Computed values

Crystal; Symmetry; System; Functional; Result
GaAlP2; R3m; +1.5% uniaxial strain along [1-100]; DFT-PBE; "lattice constant a 3.933 Å; lattice constant c 19.02 Å; density 3.131 g/cm³; mean distance to the nearest neighbour 2.385 Å; shortest distance from Al to its first shell of neighbours 2.382 Å; longest distance from Al to its first shell of neighbours 2.396 Å"
GaAl2PAs2; P3m1; +2.25% equibiaxial strain in (0001); DFT-PBE; "lattice constant a 4.093 Å; lattice constant c 9.703 Å; density 3.593 g/cm³; mean distance to the nearest neighbour 2.449 Å; shortest distance from As to its first shell of neighbours 2.483 Å; longest distance from As to its first shell of neighbours 2.498 Å"